Calculated properties

Crystal	Symmetry	System	Functional	Result
AgTi3S6	P-31c	(2-1-14) surface, ending in 3 S over AgTi3	r2SCAN meta-GGA	out-of-plane displacement of outer sulfur atoms (positive away from the slab centre) -0.04 Å
C3H9Cl3MnN2O2	Pca2_1	(100) surface, H-terminated, with H beneath	r²SCAN+U+rVV10	out-of-plane displacement of outer hydrogen atoms (positive away from the slab centre) -0.29 Å
Ir2Si	Pnma	(101) surface, Ir-terminated, with Si beneath	r2SCAN meta-GGA	out-of-plane displacement of outer iridium atoms (positive away from the slab centre) -0.47 Å
LuAlO3	Pnma	(001) surface, O-terminated, with 2 O and Lu beneath	r2SCAN meta-GGA	out-of-plane displacement of outer oxygen atoms (positive away from the slab centre) -1.42 Å
Zr6GaC4	Cmcm	(021) surface, terminated by half a plane of Zr, with ZrGa beneath	r2SCAN meta-GGA	out-of-plane displacement of outer zirconium atoms (positive away from the slab centre) -0.30 Å
YTiGe	I4/mmm	(001) surface, ending in Y over Ge	r2SCAN meta-GGA	out-of-plane displacement of outer yttrium atoms (positive away from the slab centre) -0.12 Å
half-Heusler TiPtGe	F-43m	(100) surface, ending in half a plane of Pt over TiGe	r2SCAN meta-GGA	out-of-plane displacement of outer platinum atoms (positive away from the slab centre) -0.36 Å
La2Cu3Ga	Fmmm	(111) surface, CuGa-terminated, with 2 La beneath	r2SCAN meta-GGA	out-of-plane displacement of outer copper atoms (positive away from the slab centre) -0.26 Å; out-of-plane displacement of outer gallium atoms (positive away from the slab centre) -0.04 Å
Sr5InGe2	I4/mcm	(001) surface, ending in half a plane of In over 2 Sr	r2SCAN meta-GGA	out-of-plane displacement of outer indium atoms (positive away from the slab centre) -0.42 Å
BaNdInO4	P2_1/c	(100) surface, O-terminated, with Ba beneath	r2SCAN meta-GGA	out-of-plane displacement of outer oxygen atoms (positive away from the slab centre) -0.30 Å
KPdPS4	P4_2/mnm	(102) surface, terminated by half a plane of P, with S beneath	r²SCAN+rVV10	out-of-plane displacement of outer phosphorus atoms (positive away from the slab centre) -0.48 Å
MgCdZn2Te4	I-42m	(102) surface, MgCdZn2Te4-terminated, with MgCdZn2Te4 beneath	r²SCAN+rVV10	out-of-plane displacement of outer tellurium atoms (positive away from the slab centre) 0.19 Å; out-of-plane displacement of outer zinc atoms (positive away from the slab centre) -0.59 Å; out-of-plane displacement of outer cadmium atoms (positive away from the slab centre) -0.55 Å; out-of-plane displacement of outer magnesium atoms (positive away from the slab centre) -0.50 Å
Tb2Ni2Zn	Immm	(011) surface, Tb-terminated, with Ni beneath	r2SCAN meta-GGA	out-of-plane displacement of outer terbium atoms (positive away from the slab centre) 0.06 Å
LaI3	Cmcm	(021) surface, I-terminated, with La beneath	r²SCAN+rVV10	out-of-plane displacement of outer iodine atoms (positive away from the slab centre) -0.04 Å
KCr5S8	C2/m	(010) surface, KCr5S8-terminated, with KCr5S8 beneath	r2SCAN meta-GGA	out-of-plane displacement of outer potassium atoms (positive away from the slab centre) 0.12 Å
YCuO3	Pbcm	(111) surface, O-terminated, with CuO2 beneath	r2SCAN meta-GGA	out-of-plane displacement of outer oxygen atoms (positive away from the slab centre) -0.12 Å